Computed values

| formula | space group | case | method | remark | result |
|---|---|---|---|---|---|
| CaCo$_{2}$Si$_{2}$ | I4/mmm | - | r2SCAN | - | r2SCAN electron-phonon resistivity at 300 K in the lowest-resistivity direction 8.44 micro-ohm cm; resistivity anisotropy ρ$_{max}$/ρ$_{min}$ (r2SCAN) 1.68; r2SCAN electron-phonon resistivity at 77 K in the Ziman approximation 1.06 micro-ohm cm; r2SCAN phonon-limited TCR at 300 K 0.406 % per K; Drude transport lifetime τ$_{tr}$ at T = 300 K 24.9 fs; ħω_p (r²SCAN) 4.12 eV |
| GaSi$_{3}$P | Cc | - | G₀W₀@r²SCAN (with r²SCAN's spin-orbit coupling added) | - | smallest direct bandgap in single-shot GW (G₀W₀) with spin–orbit effects 1.88 eV; calculated minimum direct gap minus fundamental gap from G0W0 with spin-orbit coupling 0.53 eV |
| BaCa$_{3}$TiN$_{4}$ | I4$_{1}$/a | - | HSE06 | - | calculated E$_{g}$ (direct) 2.87 eV |
| Na2BaUOS4 | Imm2 | - | r²SCAN, of the electrons alone, at long wavelengths | - | refractive index 2.266; birefringence δ 0.208 |
| half-Heusler ScPtSb | F$\bar{4}$3m | - | r²SCAN+rVV10 | - | formation energy -1.3 eV atom⁻¹ |
| LiNbRhAl | F$\bar{4}$3m | - | r2SCAN | - | D$_{calc}$ 6.65 g cm⁻³; E$_{hull}$ (compound itself excluded from the hull) -21 meV/atom; cohesive energy (E$_{coh}$) 4.87 eV atom⁻¹ |
| rhombohedral Na3BaSrN | R3m | - | r2SCAN | - | formation energy -0.3 eV atom⁻¹ |
| NaCaAs | F$\bar{4}$3m | - | r2SCAN | - | high-frequency dielectric constant ε$_{∞}$ (r2SCAN) 5.71 |
| BiSbCl$_{4}$ | P2$_{1}$ | - | r²SCAN+rVV10 | - | D$_{calc}$ 4.48 g cm⁻³; E$_{hull}$ (compound itself excluded from the hull) 121 meV/atom; cohesive energy (E$_{coh}$) 2.70 eV atom⁻¹ |
| ScMoC$_{2}$ | P6$_{3}$/mmc | - | isotropic Eliashberg theory in r²SCAN | - | isotropic Migdal–Eliashberg critical temperature 52.7 K |
| TlAuCl$_{4}$ (thallium tetrachloroaurate) | P4/mcc | - | r²SCAN+rVV10 | - | D$_{calc}$ 5.35 g cm⁻³; E$_{hull}$ (compound itself excluded from the hull) 68 meV/atom; cohesive energy (E$_{coh}$) 2.63 eV atom⁻¹ |
| RhAsSe | P2$_{1}$3 | - | r²SCAN+rVV10 | - | net magnetization 0.0 μB/atom |
| PrRhAl$_{4}$Si$_{2}$ | P4/mmm | - | r²SCAN+rVV10 | 4f moments left out | net magnetization 0.0 μB/atom |
| BaSnP2S6 | Pc | - | r²SCAN+rVV10 | - | bulk modulus 26 GPa |
| KPt | P6$_{3}$/mmc | - | r²SCAN+rVV10 | - | volume per atom 30 A^3/atom |
| Ba(SeH)2 | C2/c | - | r²SCAN+rVV10 | - | D$_{calc}$ 4.04 g cm⁻³; E$_{hull}$ (compound itself excluded from the hull) 86 meV/atom; cohesive energy (E$_{coh}$) 3.36 eV atom⁻¹ |
| SrPdP | P$\bar{6}$m2 | - | PBEsol | - | volume per atom 21 A^3/atom |
| Li$_{3}$(CN$_{2}$)(OCN) | P3m1 | - | HSE06 | - | net magnetization 0.0 μB/atom |
| BiBO$_{3}$ (bismuth orthoborate) | R$\bar{3}$c | - | r2SCAN | - | effective mass of electrons 0.89 m₀ |
| orthorhombic lanthanum dititanate | Cmc2$_{1}$ | - | r2SCAN | - | formation energy -3.6 eV atom⁻¹ |
| TbWC$_{2}$ | Pnma | - | r2SCAN | 4f moments left out | net magnetization 0.0 μB/atom |
| Mg$_{2}$PdSi$_{2}$ | I4$_{1}$/amd | - | PBEsol | - | ω$_{ln}$ 14.4 meV; λ$_{L}$ (clean limit) 73 nm; superconducting coherence length in the clean limit 200 nm; spread of SC gap Δ(k) over the FS 47 %; electron–phonon coupling constant times mean square phonon energy 236 meV² |
| weberite-type La$_{3}$TaO$_{7}$(101) slab | - | alternative termination | r2SCAN | may be polar | surface energy per unit area 1.1 J/m² |
| orthorhombic BaNiO2 | Cmcm | - | r²SCAN+rVV10 with independent particles and HSE06's gap, at long wavelengths | - | long-wavelength birefringence in the independent-particle approximation 0.254; independent-particle refractive index in the long-wavelength limit 2.13 |